Computed values

| Crystal | Symmetry | Theory | Average QTAIM atomic volume of Mg [Å3] | Average QTAIM atomic volume of Mn [Å3] | Average QTAIM atomic volume of P [Å3] | Average QTAIM atomic volume of O [Å3] |
|---|---|---|---|---|---|---|
| monoclinic Mg2Mn(PO4)2 | P21/c | r²SCAN+U | 5.1 | 10.3 | 2.8 | 16.9 |